Computed values

Pb(C3H4N2)(H2O)3²⁺ (aq), seesaw, singlet, ligand bound by 1 ring N, protonated at ring N; ligand, in any protonation state: imidazole | B3LYP-D4/C-PCM with 12 explicit outer waters | average Pb–N(ring) bond length: 2.427 Å | ⟨r(Pb–OH2)⟩: 2.530 Å | total number of HBs donated to the outer solvating waters: 7 | number of H-bonds accepted by the solute from the outer waters: 1
[Pb(C2H2N3)(H2O)4]⁺ in aqueous solution, square pyramidal, singlet, ligand bound by 1 ring N; ligand, in any protonation state: 1,2,4-triazole | B3LYP-D4/C-PCM with 12 explicit outer waters | average Pb–N(ring) bond length: 2.438 Å | ⟨r(Pb–OH2)⟩: 2.615 Å | total number of HBs donated to the outer solvating waters: 5 | number of H-bonds accepted by the solute from the outer waters: 3